Simulation summary

* NbTi3O8 (space group Immm): GGA-PBE (remark: doubtful: it includes the strain energy of another functional's geometry) formation energy -2.88 eV per atom
* h-ScN (space group P63/mmc), started as wurtzite: GGA-PBEsol formation energy -1.94 eV per atom; vs experiment: ScN (Fm-3m): formation enthalpy = -284.5 kJ/mol (single crystal, 298 K)
* InVNAs (space group P3m1): PET-OMat-S (machine-learned potential) formation energy -0.20 eV per atom
* Ba2VOsO6 (space group P-3m1): PBE+U formation energy -2.55 eV per atom
* Ti2Ru4RhAl3 (space group P4mm): PET-OMat-S (machine-learned potential) formation energy -0.78 eV per atom
* MgCd2ZnS4 (space group P3m1): GGA-PBEsol formation energy -0.85 eV per atom
* LiSe2NbO7 (space group Cmcm): PBE+D3(BJ) formation energy -1.61 eV per atom
* PbGeAs2 (space group R3m): r2SCAN+rVV10 formation energy 0.07 eV per atom
* Ta4GaTe4Se4 (space group F-43m): LDA (remark: doubtful: it includes the strain energy of another functional's geometry) formation energy -0.53 eV per atom
* L12 Au3Ag: WC formation energy -0.05 eV per atom
* BaSrZr2O6 (space group Fm-3m): GGA-PBEsol formation energy -3.36 eV per atom
* ScPb2NbO6 (space group Pmm2): GGA-PBE (remark: doubtful: it includes the strain energy of another functional's geometry) formation energy -2.29 eV per atom
* Zr2Cd (space group I4/mmm): PET-OMat-S (machine-learned potential) formation energy -0.12 eV per atom
* In2Ga3SbAs4 (space group R3m): r²SCAN formation energy -0.32 eV per atom
* Bi2Sb2STe5 (space group Pm): LDA (remark: doubtful: it includes the strain energy of another functional's geometry) formation energy -0.17 eV per atom
* NbZrTa2O8 (space group P-4m2): GGA-PBE formation energy -2.58 eV per atom